Calculated properties

At the GFN1-xTB (tight binding) level, monoclinic Pb6SSe5 (C2/m) shows a lowest optical phonon at the zone centre (negative if imaginary) of -68.14 cm⁻¹.
At the r2SCAN+rVV10 level, monoclinic Sr2Ni2Ru2Si3Ge (C2) (+0.75% biaxial strain in the (001) plane) shows a density of states within about 0.2 eV of the Fermi level of 0.352 states/eV per atom, an energy relative to the unstrained cell of 1.195 meV/atom and a mean in-plane stress, positive in tension of 1.430 GPa.